Q: What does PBE0-D3(BJ)//ωB97X-D3(BJ) give for dissociative electron attachment to gas-phase HfHF3 yielding HfHF2⁻ + F (remark: not checked against measurements)?
A: The thermochemical threshold energy at 0 K is 6.17 eV.

Q: What does rev-vdW-DF2//r2SCAN+rVV10 give for the etch step (*O)2SiF2 + H2(g) → (*O)SiHF2 + *OH (H2 breaking the Si-O back bond; once the site has reacted with 1 HF) on α-cristobalite SiO2 cut along the (101) plane and hydroxylated to 4.9 Q³ Si–OH groups per nm² (1.63 nm² cell) (remark: not checked against measurements)?
A: The adsorption energy before reaction (negative if bound) is -0.10 eV and the reaction energy (from the separated reactants to the product) is 0.89 eV.